PBEsol on HSE06 geometries predicts that a substitutional fluorine impurity at the oxygen site neighboring a substitutional niobium impurity at the hafnium site in monoclinic hafnium dioxide (charge -1, spin 1/2, on the O site with 3 Hf at a mean 2.08 Å, about C1 symmetry, nucleus: Hf with 7 O at 2.01 to 2.29 Å, 4.01 Å from the atom with the most spin) (remark: hardly checked against measurements for such a metal; this charge is never the stable one; the isotropic part lacks core polarization) has an isotropic ¹⁷⁷Hf hyperfine coupling a of 7.03 MHz and an axial ¹⁷⁷Hf hyperfine coupling b (A∥ = a + 2b) of 0.28 MHz.